Calculated properties

Formula & System & Method & Remark & Result \\
\hline
P–Tl pair (neutral atoms, isolated) & zero of energy at infinitely separated atoms, lowest electronic state obtained & scalar-relativistic Hartree-Fock & not checked against measurements; lacks spin-orbit coupling, which matters here & potential energy of interaction with the atoms 1 Å apart 143.3 eV; potential energy of interaction with the atoms 1.1 Å apart 92.50 eV; potential energy of interaction with the atoms 1.2 Å apart 60.96 eV; potential energy of interaction with the atoms 1.3 Å apart 40.75 eV; potential energy of interaction with the atoms 1.4 Å apart 27.42 eV; potential energy of interaction with the atoms 1.5 Å apart 18.51 eV \\
one H2 molecule on free-standing pristine monolayer 1H-MoSe2 & - & r2SCAN+rVV10 & r2SCAN+rVV10 missed its lab check on the few such cases measured & E$_{ads}$ (physisorption, negative = bound) -0.030 eV \\
surface reaction CH$_3$C(CH$_2$)NC_ads → CH$_2$C(CH$_2$)NC_ads + H_ads on NiSi(111), Ni/Si termination & - & r2SCAN+rVV10//rev-vdW-DF2 & not checked against measurements; the surface itself rearranges & ΔE of reaction with adsorbates at infinite separation 0.11 eV \\
hydrolytic cleavage of the germanium–silicon bond of the SiGe model compound Ge(GeH$_3$)(SiH$_3$)(OH)-SiH$_3$ by H2O in an aqueous medium & model with 3 extra explicit waters, reacting directly in pure water without forming an adduct & ωB97M-V/SMD//B3LYP-D4 & this method missed its lab check; the change with temperature is unreliable; ωB97M-V's barriers for Ge and SiGe are far above those from measured etch rates & activation free energy at 80 °C (largest rise from the reactants or any earlier minimum) 174.7 kJ/mol; lg(k/s⁻¹) per bond from Eyring theory in pure H2O at 80 °C -13.0; activation free energy at 160 °C (largest rise from the reactants or any earlier minimum) 187.8 kJ/mol; lg(k/s⁻¹) per bond from Eyring theory in pure H2O at 160 °C -9.7 \\
a-InGaZnO (In:Ga:Zn = 1:3:2) & Ga atom (with a share of the trapped electrons; neighbours O at 1.87, 1.90 and 1.91 Å; nearest metal Zn at 2.51 Å; 3.59 Å from the defect) at an O vacancy holding one H (charge -1; as H on metal; the missing O was bonded to 2 In, 1 Ga and 1 Zn; nearest metals In at 2.0 Å, In at 2.2 Å, Ga at 2.2 Å, Zn at 2.3 Å and Ga at 3.5 Å) & HSE06 ΔSCF on r2SCAN geometries & not checked against measurements; a learned potential made the glass; metals trap two of the electrons, and in HSE06 such forms are almost never as stable as charge +1; without the cell's charged background, about 0.2 eV higher per unit of positive charge & Ga 2p binding energy relative to the average for gallium in the defect-free film 0.08 eV \\
Si0.5Ge0.5(100), with OH on each dimer's Si and H on its Ge, on alternate sides of the row & aniline adsorbed, 1.22 nm² supercell, gas pressure 10 Pa & transition-state theory on HSE06-D3(BJ)//r2SCAN+rVV10 & not checked against measurements; one random arrangement of the alloy & log10(equilibrium coverage) of the molecularly adsorbed species at 250 °C, as a fraction of sites and with reactions neglected -6.3 \\
reaction MoCl2* + H* → MoCl* + HCl* on Mo/Si-terminated tetragonal MoSi2(110) & - & RPBE//rev-vdW-DF2 & - & transition-state energy relative to the separately adsorbed reactants 1.52 eV \\
freestanding Al$_2$O$_3$ thin film with ($\bar{2}$01) surfaces and 2 cation layers derived from the bulk θ structure (C2/m) & hkl relative to a 11.8 Å × 2.9 Å × 5.6 Å cell, unpassivated & HSE06 on r2SCAN+rVV10 geometries & not checked against measurements; the film left that phase as it relaxed, and what it became depends on the search & slab energy in excess of the bulk crystal divided by the total area of both surfaces 0.881 J m⁻²; energy relative to the bulk α (corundum, R-3c) phase 610.2 meV per cation; abs. face-to-face vacuum-level offset 1.68 eV \\